Relaxed structures from a DFT study of B on Al's site at the Al core of the perfect 60° dislocation in AlAs (F-43m)

They can include metastable forms and reference structures, such as a clean host or a free molecule. Learned potentials proposed many of the starting structures, and made any amorphous part.

The defect in the dipole's cell (Al287As288B, charge -1, net moment 1 μB), relaxed in r2SCAN:
576
Lattice="18.933 -19.7561 -0.9002 22.6942 19.7561 0.4501 0 0 16.0645" pbc="T T T"
Al 27.057 0.455 -0.252
As 24.816 -0.43 -0.232
As 23.035 -3.702 -0.011
Al 18.337 -2.873 -0.024
Al 25.345 -2.851 -0.009
As 20.889 -6.989 0.15
Al 23.199 -6.162 0.122
As 16.095 -3.747 0.071
As 30.387 -3.414 0.145
As 20.655 -16.874 0.213
Al 23.03 -16.036 0.209
As 23.202 -13.565 0.232
Al 25.562 -12.766 0.243
As 25.623 -10.271 0.215
Al 20.941 -9.452 0.215
As 27.982 -6.902 0.177
Al 16.268 -6.192 0.221
Al 30.321 -5.973 0.239
Al 16.124 -16.058 0.272
As 16.285 -13.602 0.331
Al 18.587 -12.75 0.266
As 18.635 -10.291 0.266
Al 27.966 -9.426 0.25
Al 14.064 -9.496 0.391
As 14.01 -7.066 0.399
Al 11.626 -3.012 0.427
Al 32.927 -2.766 0.414
As 11.118 -0.632 0.356
As 11.776 -10.314 0.518
Al 9.462 -6.38 0.629
As 40.458 -0.434 0.614
Al 35.995 0.412 0.638
As 7.142 -7.064 0.738
As 33.655 -0.405 0.653
As 9.452 -3.995 0.757
As 36.519 2.84 0.786
Al 5.165 -2.843 0.891
Al 34.47 7.028 0.905
Al 32.142 3.947 0.957
As 32.146 6.346 1.008
As 5.741 -0.427 1.085
Al 8.183 0.339 1.085
Al 1.204 0.446 1.057
As 8.852 2.759 1.135
Al 29.845 10.278 1.118
As 29.902 3.04 1.17
As 11.331 6.014 1.232
Al 27.583 7.076 1.211
As 13.675 9.458 1.242
As 27.542 9.501 1.222
B 30.267 0.985 1.282
Al 11.358 3.464 1.251
As 25.326 6.19 1.319
Al 13.664 6.937 1.301
As 20.684 9.449 1.336
Al 16.023 10.279 1.31
Al 22.992 10.291 1.311
As 16.089 12.765 1.307
As 23.048 12.751 1.335
Al 25.355 13.609 1.295
As 16.253 2.844 1.433
Al 25.473 3.742 1.376
As 18.414 6.153 1.376
Al 20.725 6.985 1.371
Al 18.448 13.571 1.35
As 18.65 16.036 1.407
As 25.536 16.064 1.374
Al 21.025 16.885 1.416
As 14.419 -0.525 1.53
As 23.225 2.863 1.481
Al 18.564 3.686 1.467
Al 16.665 0.391 1.635
As 21.368 -0.435 1.733
As 28.55 -0.145 1.715
Al 23.634 0.426 1.733
As 19.526 -3.712 2.006
As 26.678 -3.568 2.032
Al 21.808 -2.873 1.967
As 24.431 -6.943 2.142
Al 19.708 -6.168 2.149
Al 14.919 -2.915 2.059
Al 29.028 -2.617 2.061
Al 19.539 -16.035 2.229
Al 22.053 -12.733 2.24
As 22.117 -10.26 2.224
Al 24.449 -9.43 2.213
As 17.425 -7.016 2.228
Al 26.761 -6.071 2.159
As 17.208 -16.905 2.268
As 19.723 -13.572 2.266
Al 15.166 -12.76 2.348
As 29.125 -10.318 2.273
Al 17.485 -9.468 2.278
As 31.484 -6.885 2.272
Al 32.215 0.74 2.306
As 15.198 -10.316 2.383
Al 12.864 -6.269 2.423
Al 33.865 -6.127 2.41
As 12.741 -3.85 2.417
Al 10.63 -9.541 2.548
As 34.02 -3.651 2.459
Al 36.452 -2.867 2.517
As 10.605 -7.137 2.612
Al 39.379 0.42 2.637
As 37.006 -0.444 2.658
Al 6.054 -6.218 2.769
Al 8.448 -3.106 2.803
Al 35.438 3.745 2.787
As 6.135 -3.782 2.876
As 33.149 2.984 2.904
As 35.565 6.18 2.887
Al 31.024 7.099 3.05
As 9.015 -0.732 3.109
As 2.29 -0.411 3.057
Al 4.671 0.442 3.089
As 5.237 2.873 3.114
Al 7.672 3.63 3.139
As 30.996 9.51 3.106
Al 28.776 3.877 3.183
As 7.786 6.125 3.156
As 28.74 6.297 3.197
Al 10.16 6.909 3.221
Al 12.51 10.342 3.231
Al 26.415 10.316 3.243
As 12.666 2.733 3.291
As 14.886 6.131 3.331
Al 24.178 7.009 3.332
As 17.196 9.447 3.327
As 24.128 9.461 3.313
Al 19.527 10.271 3.345
As 26.443 12.755 3.289
Al 13.136 0.267 3.439
As 26.593 2.926 3.408
Al 14.995 3.644 3.404
As 21.893 6.162 3.385
Al 17.219 6.969 3.372
As 19.595 12.738 3.355
Al 21.925 13.58 3.352
As 22.13 16.039 3.413
Al 24.468 16.913 3.397
As 19.775 2.861 3.498
Al 22.058 3.705 3.474
As 17.89 -0.439 3.69
As 24.91 -0.4 3.745
Al 20.162 0.413 3.699
Al 27.165 0.539 3.664
As 23.047 -3.688 4
Al 18.337 -2.873 3.992
Al 25.359 -2.836 4
Al 23.205 -6.154 4.134
As 16.095 -3.747 4.087
As 30.348 -3.412 4.148
As 20.657 -16.874 4.227
Al 23.031 -16.036 4.224
As 23.201 -13.565 4.247
As 25.622 -10.272 4.23
Al 20.941 -9.449 4.228
As 20.894 -6.984 4.163
As 27.976 -6.905 4.189
Al 16.268 -6.192 4.236
Al 30.309 -5.971 4.245
Al 16.091 -16.061 4.273
As 16.274 -13.603 4.342
Al 18.58 -12.751 4.278
Al 25.562 -12.767 4.257
As 18.634 -10.29 4.28
Al 27.964 -9.428 4.261
Al 14.066 -9.496 4.406
As 14.011 -7.066 4.414
Al 11.627 -3.012 4.444
Al 32.851 -2.7 4.429
As 11.12 -0.632 4.374
As 11.779 -10.315 4.534
As 33.278 -0.244 4.476
Al 9.463 -6.38 4.646
As 40.473 -0.441 4.623
Al 35.779 0.452 4.583
As 7.143 -7.063 4.756
As 9.453 -3.995 4.774
As 36.468 2.848 4.779
Al 5.165 -2.845 4.908
Al 34.478 7.026 4.919
Al 32.169 3.913 4.954
As 32.165 6.321 5.028
As 5.74 -0.428 5.101
Al 8.182 0.339 5.101
Al 1.212 0.445 5.07
Al 29.847 10.279 5.136
As 8.851 2.759 5.151
As 29.907 3.118 5.174
As 11.331 6.014 5.247
Al 27.586 7.079 5.218
As 27.544 9.503 5.235
Al 11.358 3.465 5.267
As 25.329 6.191 5.34
Al 13.664 6.938 5.317
As 13.674 9.459 5.258
Al 16.022 10.28 5.326
Al 22.994 10.289 5.329
As 16.091 12.765 5.319
Al 25.357 13.604 5.315
Al 25.463 3.745 5.418
As 18.416 6.154 5.393
Al 20.728 6.984 5.391
As 20.686 9.448 5.354
As 23.049 12.749 5.352
Al 18.451 13.57 5.364
As 18.653 16.032 5.417
As 25.537 16.06 5.392
Al 21.026 16.881 5.429
As 14.421 -0.524 5.548
As 16.257 2.845 5.451
As 23.222 2.861 5.499
Al 18.569 3.686 5.485
As 21.392 -0.432 5.734
Al 16.667 0.392 5.655
Al 23.666 0.426 5.715
As 28.264 -0.366 5.772
As 19.53 -3.708 6.02
Al 21.814 -2.872 5.98
As 26.63 -3.648 6.055
Al 14.921 -2.914 6.076
Al 28.977 -2.754 6.104
Al 30.221 0.936 6.139
Al 19.527 -16.038 6.235
As 22.106 -10.271 6.239
Al 24.437 -9.45 6.229
As 17.429 -7.011 6.243
As 24.407 -6.972 6.159
Al 19.711 -6.165 6.164
Al 26.735 -6.126 6.179
As 17.189 -16.904 6.266
As 19.715 -13.576 6.278
Al 22.045 -12.741 6.254
As 29.124 -10.315 6.286
Al 17.491 -9.462 6.294
As 31.482 -6.875 6.281
Al 15.182 -12.747 6.367
As 15.205 -10.306 6.4
Al 12.865 -6.269 6.439
Al 33.862 -6.111 6.407
As 12.743 -3.85 6.434
As 34.021 -3.624 6.43
Al 36.452 -2.854 6.516
Al 10.632 -9.541 6.564
As 10.606 -7.137 6.628
As 36.942 -0.418 6.569
Al 39.342 0.424 6.604
Al 32.648 0.68 6.73
Al 6.055 -6.221 6.788
Al 8.448 -3.108 6.82
Al 35.495 3.775 6.822
As 6.135 -3.785 6.893
As 33.208 3.053 6.95
As 35.584 6.204 6.91
As 9.014 -0.733 7.125
As 2.29 -0.411 7.072
Al 4.671 0.442 7.106
As 5.236 2.874 7.129
Al 31.033 7.094 7.062
As 31 9.506 7.121
Al 7.672 3.631 7.155
Al 28.778 3.925 7.199
As 7.785 6.125 7.171
As 28.734 6.33 7.22
Al 10.16 6.911 7.236
Al 12.51 10.347 7.245
As 12.665 2.732 7.307
As 14.886 6.132 7.346
As 17.195 9.447 7.341
As 24.131 9.46 7.332
Al 26.421 10.303 7.267
As 26.446 12.745 7.308
As 26.613 2.904 7.427
Al 14.994 3.644 7.419
As 21.9 6.158 7.404
Al 17.218 6.969 7.387
Al 24.185 7.008 7.355
Al 19.527 10.272 7.36
As 19.595 12.739 7.37
Al 21.925 13.58 7.368
As 22.129 16.039 7.429
Al 24.467 16.914 7.412
Al 13.134 0.266 7.455
As 19.781 2.86 7.517
Al 22.065 3.699 7.5
As 17.906 -0.436 7.704
Al 20.184 0.413 7.712
Al 27.053 0.487 7.744
As 24.827 -0.434 7.785
As 23.032 -3.704 8.02
Al 18.34 -2.871 8.008
Al 25.343 -2.865 8.025
As 16.098 -3.745 8.103
As 20.647 -16.874 8.236
Al 23.025 -16.038 8.236
As 25.62 -10.277 8.246
Al 20.94 -9.453 8.246
As 20.887 -6.99 8.181
As 27.976 -6.916 8.209
Al 23.197 -6.167 8.153
As 30.363 -3.42 8.181
Al 16.119 -16.057 8.296
As 23.198 -13.568 8.261
Al 18.587 -12.75 8.296
Al 25.56 -12.771 8.273
As 18.634 -10.29 8.297
Al 27.964 -9.436 8.279
Al 16.271 -6.189 8.252
Al 30.314 -5.984 8.268
As 16.284 -13.6 8.361
Al 14.069 -9.492 8.423
As 14.013 -7.063 8.431
As 11.12 -0.633 8.39
Al 11.626 -3.014 8.46
Al 32.911 -2.765 8.455
As 11.782 -10.309 8.552
As 40.438 -0.428 8.612
Al 35.981 0.424 8.645
Al 9.463 -6.383 8.662
As 33.619 -0.382 8.675
As 7.143 -7.07 8.772
As 9.452 -3.997 8.79
As 36.51 2.85 8.81
Al 5.165 -2.843 8.923
Al 34.483 7.033 8.94
Al 32.174 3.933 8.998
As 5.742 -0.427 9.116
Al 8.183 0.339 9.117
Al 1.192 0.447 9.073
As 32.168 6.337 9.052
As 8.851 2.759 9.166
As 29.9 3.154 9.199
Al 29.849 10.271 9.154
Al 11.358 3.465 9.283
As 11.33 6.015 9.262
Al 13.663 6.939 9.332
Al 27.598 7.056 9.268
As 13.673 9.462 9.272
As 27.549 9.485 9.265
Al 16.02 10.287 9.336
Al 22.993 10.29 9.345
As 16.085 12.776 9.325
Al 25.356 13.606 9.328
Al 25.488 3.736 9.443
As 18.415 6.152 9.407
As 25.335 6.182 9.361
Al 20.726 6.983 9.404
As 20.685 9.447 9.368
As 23.049 12.75 9.367
Al 18.446 13.578 9.374
As 18.646 16.046 9.422
As 25.537 16.062 9.405
Al 21.022 16.889 9.44
As 16.255 2.844 9.465
As 23.239 2.858 9.524
Al 18.567 3.685 9.499
As 14.423 -0.525 9.561
Al 16.67 0.391 9.666
As 21.386 -0.433 9.768
As 28.266 -0.363 9.807
Al 23.66 0.422 9.773
As 19.527 -3.71 10.039
Al 21.81 -2.875 10.002
Al 30.278 0.905 9.964
As 26.63 -3.652 10.075
Al 14.921 -2.915 10.092
Al 28.976 -2.755 10.128
Al 24.438 -9.452 10.246
As 24.406 -6.975 10.176
Al 19.709 -6.166 10.182
Al 26.734 -6.131 10.197
As 17.21 -16.903 10.292
Al 19.54 -16.037 10.257
As 19.721 -13.575 10.297
Al 22.049 -12.741 10.272
As 22.107 -10.272 10.256
As 29.123 -10.322 10.305
Al 17.491 -9.462 10.311
As 17.427 -7.012 10.261
As 31.482 -6.886 10.304
Al 15.186 -12.747 10.384
As 15.205 -10.307 10.417
Al 33.866 -6.138 10.435
As 12.743 -3.85 10.45
Al 12.865 -6.27 10.456
As 34.034 -3.661 10.476
Al 36.468 -2.869 10.544
Al 10.631 -9.544 10.583
As 10.606 -7.139 10.645
As 37.029 -0.445 10.654
Al 39.395 0.42 10.651
Al 32.664 0.686 10.702
Al 6.053 -6.218 10.8
Al 8.448 -3.106 10.835
Al 35.502 3.774 10.842
As 6.134 -3.782 10.908
As 35.588 6.203 10.927
As 33.216 3.054 10.978
As 9.014 -0.732 11.142
As 2.28 -0.406 11.077
Al 4.665 0.443 11.116
As 5.232 2.874 11.143
Al 31.031 7.088 11.091
As 30.999 9.501 11.142
Al 7.67 3.629 11.17
As 7.784 6.123 11.188
As 12.664 2.733 11.323
Al 28.837 3.838 11.336
As 28.754 6.266 11.262
Al 10.159 6.906 11.253
As 24.128 9.46 11.346
Al 12.509 10.339 11.263
Al 26.415 10.312 11.278
As 26.443 12.752 11.322
Al 14.993 3.644 11.434
As 14.885 6.132 11.361
As 21.894 6.16 11.417
Al 17.218 6.97 11.4
Al 24.18 7.006 11.37
As 17.194 9.449 11.352
Al 19.525 10.274 11.373
As 19.592 12.743 11.38
Al 21.922 13.585 11.38
As 22.127 16.045 11.438
Al 24.466 16.917 11.424
Al 13.135 0.266 11.469
As 19.776 2.86 11.53
As 26.631 2.904 11.463
Al 22.06 3.702 11.511
As 17.893 -0.44 11.721
Al 20.166 0.412 11.731
As 24.889 -0.418 11.825
Al 27.139 0.508 11.834
As 23.037 -3.698 12.037
Al 18.337 -2.873 12.025
Al 25.35 -2.858 12.049
As 16.095 -3.748 12.12
As 20.889 -6.988 12.197
As 27.975 -6.918 12.227
Al 23.199 -6.163 12.17
As 30.353 -3.424 12.205
As 20.657 -16.873 12.258
Al 16.125 -16.059 12.316
Al 23.031 -16.038 12.255
As 23.201 -13.567 12.279
Al 18.589 -12.75 12.313
Al 25.562 -12.771 12.29
As 18.635 -10.29 12.314
As 25.621 -10.278 12.263
Al 20.941 -9.452 12.263
Al 27.964 -9.437 12.297
Al 16.268 -6.193 12.269
Al 30.311 -5.984 12.287
As 16.286 -13.601 12.379
Al 14.064 -9.498 12.44
As 14.01 -7.068 12.447
As 11.12 -0.632 12.405
Al 11.627 -3.012 12.476
Al 32.893 -2.773 12.476
As 11.777 -10.322 12.568
As 40.479 -0.438 12.649
Al 9.462 -6.38 12.677
As 33.568 -0.377 12.674
Al 35.962 0.426 12.672
As 7.141 -7.062 12.786
As 9.453 -3.995 12.806
As 36.514 2.848 12.83
Al 5.162 -2.843 12.939
Al 32.14 3.886 13.033
Al 34.474 7.017 12.958
As 5.733 -0.425 13.13
Al 8.177 0.34 13.132
Al 1.215 0.446 13.098
As 32.162 6.301 13.071
As 8.848 2.759 13.182
Al 29.843 10.281 13.165
As 29.964 2.894 13.292
Al 11.357 3.464 13.299
As 11.329 6.013 13.28
Al 13.662 6.936 13.349
Al 27.587 7.072 13.262
As 13.673 9.457 13.29
As 27.543 9.498 13.27
As 16.093 12.758 13.348
Al 25.353 13.61 13.343
As 18.413 6.155 13.422
As 25.33 6.183 13.372
Al 20.724 6.986 13.419
As 20.682 9.451 13.383
Al 16.023 10.274 13.355
Al 22.99 10.294 13.358
As 23.045 12.754 13.381
Al 18.451 13.567 13.394
As 18.66 16.031 13.446
As 25.532 16.066 13.421
As 16.253 2.844 13.48
As 23.224 2.86 13.533
Al 18.565 3.687 13.514
Al 25.473 3.734 13.46
Al 21.033 16.884 13.459
As 14.42 -0.525 13.578
Al 16.665 0.392 13.684
As 21.376 -0.435 13.776
Al 23.646 0.424 13.773
As 28.372 -0.327 13.901
Al 21.809 -2.875 14.017
As 19.527 -3.711 14.055
As 26.636 -3.646 14.092
Al 14.92 -2.915 14.108
As 24.408 -6.972 14.193
Al 19.71 -6.167 14.199
Al 26.735 -6.122 14.212
Al 28.979 -2.729 14.161
As 17.211 -16.905 14.313
Al 19.541 -16.037 14.275
As 19.722 -13.576 14.315
Al 22.05 -12.74 14.289
As 22.108 -10.271 14.273
As 29.124 -10.318 14.324
Al 17.491 -9.463 14.327
Al 24.438 -9.45 14.262
As 17.428 -7.012 14.277
As 31.485 -6.885 14.321
Al 15.186 -12.747 14.401
As 15.205 -10.307 14.434
Al 33.871 -6.143 14.45
Al 12.864 -6.269 14.472
As 12.742 -3.85 14.466
As 34.047 -3.67 14.481
Al 10.629 -9.541 14.595
Al 36.474 -2.871 14.558
As 10.605 -7.137 14.66
As 37.034 -0.448 14.666
Al 39.398 0.418 14.664
Al 6.053 -6.217 14.817
Al 32.769 0.659 14.751
As 6.133 -3.781 14.923
Al 8.447 -3.106 14.851
Al 30.227 0.896 14.944
Al 35.516 3.773 14.865
As 35.589 6.202 14.946
As 33.231 3.049 15.003
As 2.287 -0.407 15.107
Al 4.669 0.443 15.139
Al 31.018 7.103 15.084
As 30.995 9.513 15.15
As 9.012 -0.732 15.156
As 5.236 2.874 15.163
Al 7.671 3.631 15.188
Al 28.81 3.891 15.219
As 7.785 6.125 15.206
As 12.664 2.732 15.339
As 28.735 6.305 15.256
Al 10.16 6.909 15.271
Al 12.51 10.34 15.28
Al 26.415 10.313 15.291
As 26.442 12.754 15.336
As 14.885 6.131 15.378
As 21.893 6.161 15.432
Al 17.218 6.969 15.419
Al 24.178 7.012 15.379
As 17.195 9.447 15.374
As 24.126 9.464 15.359
Al 19.525 10.272 15.392
As 19.593 12.74 15.403
Al 21.923 13.583 15.4
Al 24.466 16.917 15.445
Al 13.134 0.266 15.486
As 19.772 2.861 15.546
As 26.624 2.89 15.456
Al 14.993 3.643 15.45
Al 22.055 3.703 15.525
As 22.127 16.043 15.463
As 17.894 -0.439 15.737
Al 20.167 0.414 15.746
